{"formula": "α-cristobalite SiO2 (101) with a trimethylsiloxy grafting density of 2.4 nm⁻² and a surface OH density of 2.4 nm⁻²", "case": "Mo atom (bonded to 5 Cl, and to O of the surface) of intact adsorbed MoCl5, coverage 0.61 per nm²", "xc": "r2SCAN+rVV10", "remark": "one of several forms of this termination", "minimum Mo–Cl bond length [Å]": 2.24, "max. Mo-Cl bond distance [Å]": 2.35, "molybdenum–oxygen bond distance to the surface [Å]": 2.30, "vertical offset Δz from the highest non-H atom of the pre-adsorption surface [Å]": -1.3}
{"formula": "rearranged form of bare monoclinic HfO2(001), then modified (O replaced by S: 8.5 per nm²)", "case": "recoil ejection of Hf from the surface, kick along the outward normal to the Hf atom, which has 2 Hf-O and 4 Hf-S bonds to the surface and lies 1.38 Å below the highest atom, 1.06 nm² cell at 0 K", "xc": "PBEsol on r2SCAN geometries", "remark": "not checked against measurements", "ΔE for removal of neutral Hf to infinity (all atoms frozen) [eV]": 18.08}